## PbO2 (lead(IV) oxide) (space group Pnnm), at 4.5 gigapascals
PBEsol results
computed smallest direct gap: 0.468 eV

## Bi4Rh4SSe3 (space group R3), +0.8% uniaxial strain parallel to [11-20]
HSE06 results
computed smallest direct gap: 1.118 eV

## PbZn2Te3 (lead zinc telluride) (space group Imm2)
LDA results
computed smallest direct gap: 1.540 eV

## GeSc2Te4 (space group R-3m), +1.5% biaxial strain in the (0001) plane, other dimensions held
HSE06 results
computed smallest direct gap: 1.544 eV